According to r²SCAN+rVV10, the reaction MeOH → OMe* + H* (dissociative adsorption) on Mo(110), with half a layer of O in threefold hollows (2×1) (1.12 nm² cell) has a ZPE correction to the activation barrier, relative to the adsorbed state of -0.13 eV, a ZPE correction to the apparent activation barrier, measured from the separated reactants of -0.07 eV, a ZPE contribution to the adsorption energy of the precursor state before reaction of 0.07 eV and a zero-point vibrational energy (ZPVE) correction to the reaction energy of the product relative to the separated reactants of 0.04 eV.